crystal	space group	case	theory	remark	result
CrSi<sub>4</sub>P<sub>4</sub>	No. 1	neutral V<sub>Si</sub> (site 4 of 4), periodic cell with 36 atoms	DFT-HSE06	-	average DOS within approximately ±0.4 eV of the Fermi level 0.102 states/eV per atom; spin polarization around the Fermi energy -63.87 %; net spin magnetic moment per cell 12 μB; largest atomic spin magnetic moment 3.243 μB
SrCaMgPSb	Cmc21	neutral Sr vacancy, 30-atom cell, from the pure elements	DFT-PBEsol	-	formation energy 4.33 eV
ZnAl<sub>2</sub>O<sub>4</sub> spinel	-	Zr<sub>Zn</sub>, site fraction 1/8	HSEsol	doubtful: the moment doesn't fit the electron count, so bands are partly filled on this k-mesh	computed widest band gap in the vicinity of the Fermi level 5.750 eV; computed E<sub>LUMO</sub> − E<sub>HOMO</sub> 0.000 eV; net spin magnetic moment per cell 1.75 μB; largest atomic spin magnetic moment 1.229 μB
CaCu4Si3	P4/mmm	-	EV93	-	average DOS within approximately ±0.4 eV of the Fermi level 0.368 states/eV per atom